crystal & case & theory & remark & result \\
\hline
Ru(0001) with adsorbed cyclo-C(CH₂CH₃)CH₂CH₂CH₂CHCH & - & rev-vdW-DF2 & this method missed its lab check & formation energy (against CH4(g) and H2(g)) 4.76 eV \\
clean Pt(111) surface & reaction Hacac → acac* + H* (by O-H scission; Hacac = acetylacetone (enol)), 1.07 nm² supercell, gas pressure 10 Pa & transition-state theory on rev-vdW-DF2//r2SCAN+rVV10 & this method missed its lab check on sticking probabilities; its electronic state is in doubt & Arrhenius activation energy of the reaction from the adsorbed state (250 °C) 0.57 eV; log10 of the rate constant of the reaction from the adsorbed state in s⁻¹ (250 °C) 9.3; log10 of the reverse rate constant in s⁻¹ (250 °C) 11.6; log10 of the reaction probability per collision (250 °C) -0.3 \\
wurtzite ZnO with Mg on 50% of the cation sites & (0001) film at +3% biaxial strain, one quasi-random Zn24Mg24O48 cell & r2SCAN+rVV10 & - & effective coordination number of Zn 4.0; mean bond length of Zn 1.990 Å; effective coordination number of Mg 4.0; mean bond length of Mg 1.983 Å; effective coordination number of O 4.0; mean bond length of O 1.987 Å \\
cyclo[C(CH₃)CH₂CH₂CHCHCH]* → cyclo[C(CH₃)CH₂CHCHCHCH]* + H* on Mo(110) & - & rev-vdW-DF2 & this method missed its lab check & activation barrier from the adsorbed reactant 0.26 eV; energy of the transition state relative to the gas-phase reactant -2.35 eV \\
ligand-exchange equilibrium [TiO(H₂O)₅]²⁺ + C₂H₈O₇P₂ ⇌ [Ti(C₂H₇O₇P₂)(OH)(H₂O)₃]²⁺ + 2 H₂O in water & ligand, in any protonation state: 1-hydroxyethane-1,1-diphosphonate & LC-ωPBE-D3(BJ)/SMD//B3LYP-D4 with no outer waters & not checked against measurements, and ωB97M-V/SMD's mean absolute error on binding constants is 8.1 log units & log10 of the equilibrium constant at 25 °C 4.6 \\
vacancy-compensated 12.5 cation% Y-doped HfO₂ in the polar Pca21 structure (3.12% of O sites vacant, layer-by-layer dopant filling of adjoining cation planes stacked along a) & 0 GPa, relaxed Hf₂₈Y₄O₆₂ supercell, single domain, 1-axis on the long axis, 3-axis on the polarization vector as defined from cubic fluorite & LDA & not checked against measurements & piezoelectric constant e33 -1.22 C/m²; piezoelectric constant e31 -0.23 C/m²; piezoelectric constant e32 -1.21 C/m²; piezoelectric constant e15 0.04 C/m²; piezoelectric constant e24 0.85 C/m² \\
InGaZnO₄ in the amorphous phase & In atom (bonded to 5 O; to 4 O without the defect; 2.68 Å from the defect) at interstitial H (charge -1; as a hydroxyl; nearest metals In at 2.6 Å, Zn at 2.6 Å, Ga at 2.7 Å, In at 2.7 Å and In at 2.7 Å) & HSE06 on r2SCAN geometries & such values missed their lab check, which had only other elements; a learned potential made the glass; metals trap two of the electrons, and in HSE06 such forms are almost never as stable as charge +1; the sign means little, as η is near 1 & quadrupole coupling C_Q of ¹¹⁵In 245 MHz \\
Al₀.₂₅Ga₀.₇₅N grown pseudomorphically on GaN(0001) & Ga atom (bonded to 4 N at 1.89 to 2.32 Å and 1 H at 1.94 Å; bonded to the added H; 6.0 Å into the Al0.25Ga0.75N from the interface at the Ga face (0001) of GaN) at interstitial H (charge +1; 4.9 Å into the Al0.25Ga0.75N from the interface at the N face (000-1) of GaN) in a stack & r2SCAN ΔSCF on HSE06 geometries & atoms' shifts narrowly missed their lab check; one small model of the interface; the alloy is an ordered stand-in; includes this model's interface dipole & core-level Ga 2p binding-energy shift (relative to the mean line inside the GaN without the defect) 1.17 eV \\
clean Cu(111) surface & inhibitor layer of butanethiol (bound by BuSH → C4H9S* + ½ H2), surface cell area 1.48 nm² & optB88-vdW//r2SCAN+rVV10 & r2SCAN+rVV10 missed its lab check on layers' densities and losses & reaction energy per added molecule (from 4 to 4.7 per nm²) -1.21 eV; reaction energy per added molecule (from 4.7 to 5.4 per nm²) -0.94 eV; reaction energy per added molecule (from 5.4 to 6.1 per nm²) -1.59 eV; reaction energy per added molecule (from 6.1 to 6.7 per nm²) 1.49 eV \\
methylated amorphous SiO2 (a model of SiOCH), with 2.8 Si-CH3 and 1.4 OH per nm², carrying the product of C-H* + RuO4 → C-(RuO4·H)* & reaction RuO2(OH)(μ-O)* + H2 → RuHO2(μ-O)* + H2O, 1.45 nm² cell & ωB97M-V//r2SCAN+rVV10 & not checked against measurements; one patch of a glass that a learned potential made; the slab may have a lower form & activation barrier (from the adsorbed state) 1.57 eV; transition-state energy (relative to the separated reactants) 1.49 eV; reaction energy (from the separated reactants to the separated products) -0.34 eV \\
fcc Rh Σ7(321)[1̄11] symmetric tilt GB with B solute & interstitial solute, areal density 3.7 nm⁻² & r2SCAN + Landauer transport & this method missed its lab check on pure metals' clean boundaries; may not be converged & specific resistance added to the clean boundary's -0.023 fΩ m²; specific resistance 0.480 fΩ m²; mean electron reflection probability 52.6 %; Landauer conductance per area 1.096 ×10¹⁵ S/m² \\
bare α-Al₂O₃ (0001) substrate & C atom (in C6H18N3Zr; bonded to 3 H and N; C-N 1.47 Å; one of 5 alike) of reacted ZrCp(NMe2)3 (split into C6H18N3Zr (on Al and O) and C5H5 (on Al)), surface coverage 0.73 nm⁻² & PBEsol ΔSCF on r2SCAN+rVV10 geometries & not checked against measurements; other products may be lower & core-level C 1s binding-energy shift (relative to C bonded to 3 H and N in gaseous ZrCp(NMe2)3) 0.07 eV \\